First-principles data

We ran r²SCAN-D4//ωB97X-D3(BJ) on the gas-phase ion-pair formation e⁻ + TeH(NEtMe) → TeH⁻ + NEtMe⁺ (rearranged) + e⁻ (remark: not checked against measurements) and found that its Eth (thermochemical, 0 K) is 4.80 eV. We ran r²SCAN on Mo (Im-3m) (in shear on (110) along [1-11], other stresses relaxed) and found that its shortest Mo–Mo bond length at peak stress among bonds present in the unstrained crystal is 2.64 angstrom and its d_max(Mo–Mo) at peak stress over the neighbour pairs of the undeformed lattice is 3.40 angstrom.